DFT results

| compound | space group | case | method | remark | lowest principal value of the elastic dipole (positive if it expands the crystal) (charge +1, Fermi level at the valence band top) [eV] | middle principal value of the elastic dipole (positive if it expands the crystal) (charge +1, Fermi level at the valence band top) [eV] | highest principal value of the elastic dipole (positive if it expands the crystal) (charge +1, Fermi level at the valence band top) [eV] |
|---|---|---|---|---|---|---|---|
| polar orthorhombic hafnium(IV) oxide | Pca21 | Al–N complex (AlHf–NO), lowest-energy structure taken separately for each charge | DD-r2SCAN | the supercell may bias an open shell's anisotropy; not checked against measurements | -0.1 | 1.4 | 4.1 |